DFT results

1. Y10Ga3Sb3 in P-62m, 121Sb Mössbauer spectrum: r2SCAN chemical isomer shift of antimony with respect to InSb 1.59 mm/s, Mössbauer quadrupole coupling of antimony -4.39 mm/s, V_zz at the Sb nucleus 10.0 ×10²¹ V/m², asymmetry parameter of the electric field gradient at Sb 0.39
2. Ba2Rh2Sb in C2/c, 121Sb Mössbauer spectrum: r2SCAN+rVV10 chemical isomer shift of antimony with respect to InSb 1.49 mm/s, Mössbauer quadrupole coupling of antimony 0.86 mm/s, V_zz at the Sb nucleus -1.97 ×10²¹ V/m², asymmetry parameter of the electric field gradient at Sb 0.60
3. Pt3Sb2 in Ibam, 121Sb Mössbauer spectrum: r2SCAN chemical isomer shift of antimony with respect to InSb 0.22 mm/s, Mössbauer quadrupole coupling of antimony -5.60 mm/s, V_zz at the Sb nucleus 12.8 ×10²¹ V/m², asymmetry parameter of the electric field gradient at Sb 0.26
4. Ba2SbAs2 in P4/mbm, 121Sb Mössbauer spectrum: r2SCAN+rVV10 chemical isomer shift of antimony with respect to InSb -1.99 mm/s, Mössbauer quadrupole coupling of antimony 20.79 mm/s, V_zz at the Sb nucleus -47.4 ×10²¹ V/m², asymmetry parameter of the electric field gradient at Sb 0.00
5. Y4SnSbN in Cmcm, 121Sb Mössbauer spectrum: r2SCAN+rVV10 chemical isomer shift of antimony with respect to InSb 1.87 mm/s, Mössbauer quadrupole coupling of antimony 2.01 mm/s, V_zz at the Sb nucleus -4.60 ×10²¹ V/m², asymmetry parameter of the electric field gradient at Sb 0.11
6. La4SbPSe2 in P2/m, 121Sb Mössbauer spectrum: r2SCAN+rVV10 chemical isomer shift of antimony with respect to InSb 1.15 mm/s, Mössbauer quadrupole coupling of antimony -0.65 mm/s, V_zz at the Sb nucleus 1.48 ×10²¹ V/m², asymmetry parameter of the electric field gradient at Sb 0.36
7. IrPdSb in P21/m, 121Sb Mössbauer spectrum: r2SCAN chemical isomer shift of antimony with respect to InSb 1.67 mm/s, Mössbauer quadrupole coupling of antimony 6.01 mm/s, V_zz at the Sb nucleus -13.7 ×10²¹ V/m², asymmetry parameter of the electric field gradient at Sb 0.13
8. Tl3SbBr6 in P2_1/c, 121Sb Mössbauer spectrum: r2SCAN+rVV10 chemical isomer shift of antimony with respect to InSb -9.63 mm/s, Mössbauer quadrupole coupling of antimony 0.31 mm/s, V_zz at the Sb nucleus -0.70 ×10²¹ V/m², asymmetry parameter of the electric field gradient at Sb 0.52
9. Au2Sb in Cmcm, 121Sb Mössbauer spectrum: r2SCAN chemical isomer shift of antimony with respect to InSb -2.00 mm/s, Mössbauer quadrupole coupling of antimony 2.86 mm/s, V_zz at the Sb nucleus -6.52 ×10²¹ V/m², asymmetry parameter of the electric field gradient at Sb 0.39
10. MgCr2Sb2(PO4)4 in P-1, 121Sb Mössbauer spectrum: r2SCAN chemical isomer shift of antimony with respect to InSb -7.85 mm/s, Mössbauer quadrupole coupling of antimony 10.32 mm/s, V_zz at the Sb nucleus -23.5 ×10²¹ V/m², asymmetry parameter of the electric field gradient at Sb 0.28
11. K3Sb2Cl9 in P-3m1, 121Sb Mössbauer spectrum: r2SCAN+rVV10 chemical isomer shift of antimony with respect to InSb -9.64 mm/s, Mössbauer quadrupole coupling of antimony 2.09 mm/s, V_zz at the Sb nucleus -4.76 ×10²¹ V/m², asymmetry parameter of the electric field gradient at Sb 0.00
12. Ca2Fe3Sb(PO4)6 in R3, 121Sb Mössbauer spectrum: r2SCAN chemical isomer shift of antimony with respect to InSb 9.45 mm/s, Mössbauer quadrupole coupling of antimony 0.11 mm/s, V_zz at the Sb nucleus -0.26 ×10²¹ V/m², asymmetry parameter of the electric field gradient at Sb 0.00
13. La4Sb2AsN2 in C2/m, 121Sb Mössbauer spectrum: r2SCAN+rVV10 chemical isomer shift of antimony with respect to InSb -0.17 mm/s, Mössbauer quadrupole coupling of antimony -12.79 mm/s, V_zz at the Sb nucleus 29.2 ×10²¹ V/m², asymmetry parameter of the electric field gradient at Sb 0.82
14. BaCu2Sb2Se6 in P-1, 121Sb Mössbauer spectrum: r2SCAN+rVV10 chemical isomer shift of antimony with respect to InSb -5.39 mm/s, Mössbauer quadrupole coupling of antimony 5.82 mm/s, V_zz at the Sb nucleus -13.3 ×10²¹ V/m², asymmetry parameter of the electric field gradient at Sb 0.87
15. LiYbSb in Pnma, 121Sb Mössbauer spectrum: r2SCAN chemical isomer shift of antimony with respect to InSb 1.90 mm/s, Mössbauer quadrupole coupling of antimony -2.22 mm/s, V_zz at the Sb nucleus 5.07 ×10²¹ V/m², asymmetry parameter of the electric field gradient at Sb 0.41
16. Y4ZnSb in F-43m, 121Sb Mössbauer spectrum: r2SCAN chemical isomer shift of antimony with respect to InSb 1.40 mm/s, Mössbauer quadrupole coupling of antimony 5.43 mm/s, V_zz at the Sb nucleus -12.4 ×10²¹ V/m², asymmetry parameter of the electric field gradient at Sb 0.00
17. KSb(NO3)F3 in Pbca, 121Sb Mössbauer spectrum: r2SCAN chemical isomer shift of antimony with respect to InSb -6.47 mm/s, Mössbauer quadrupole coupling of antimony 15.23 mm/s, V_zz at the Sb nucleus -34.7 ×10²¹ V/m², asymmetry parameter of the electric field gradient at Sb 0.02
18. La2LuSbO7 in Imma, 121Sb Mössbauer spectrum: r2SCAN chemical isomer shift of antimony with respect to InSb 7.93 mm/s, Mössbauer quadrupole coupling of antimony -4.96 mm/s, V_zz at the Sb nucleus 11.3 ×10²¹ V/m², asymmetry parameter of the electric field gradient at Sb 0.30
19. Pt9Zn2Sb in P4/mmm, 121Sb Mössbauer spectrum: r2SCAN chemical isomer shift of antimony with respect to InSb -0.16 mm/s, Mössbauer quadrupole coupling of antimony -2.70 mm/s, V_zz at the Sb nucleus 6.15 ×10²¹ V/m², asymmetry parameter of the electric field gradient at Sb 0.00
20. Rb3USb3Se8 in R-3m, 121Sb Mössbauer spectrum: r2SCAN+rVV10 chemical isomer shift of antimony with respect to InSb -8.27 mm/s
21. wurtzite-derived Mg2SbN3 in Cmc2_1, 121Sb Mössbauer spectrum: r2SCAN chemical isomer shift of antimony with respect to InSb 4.60 mm/s, Mössbauer quadrupole coupling of antimony 7.04 mm/s, V_zz at the Sb nucleus -16.1 ×10²¹ V/m², asymmetry parameter of the electric field gradient at Sb 0.75
22. Sr2AmSbO6 in P21/c, 121Sb Mössbauer spectrum: r2SCAN chemical isomer shift of antimony with respect to InSb 7.80 mm/s, Mössbauer quadrupole coupling of antimony 0.64 mm/s, V_zz at the Sb nucleus -1.47 ×10²¹ V/m², asymmetry parameter of the electric field gradient at Sb 0.84
23. Pt2RhSb in P4/mmm, 121Sb Mössbauer spectrum: r2SCAN chemical isomer shift of antimony with respect to InSb 1.25 mm/s, Mössbauer quadrupole coupling of antimony -3.45 mm/s, V_zz at the Sb nucleus 7.88 ×10²¹ V/m², asymmetry parameter of the electric field gradient at Sb 0.00
24. Zr2Pd2GaSb in I-42d, 121Sb Mössbauer spectrum: r2SCAN chemical isomer shift of antimony with respect to InSb 2.22 mm/s, Mössbauer quadrupole coupling of antimony -0.90 mm/s, V_zz at the Sb nucleus 2.05 ×10²¹ V/m², asymmetry parameter of the electric field gradient at Sb 0.00